DFT results

Within LDA, TaPt8 in I4/mmm is found to have an electronic density of states near the Fermi level (within about 0.2 eV) of 0.874 states/eV per atom.

Zn3TeS2 in I212121 was studied in HSE06, where its theoretical band gap E_g equals 1.94 eV.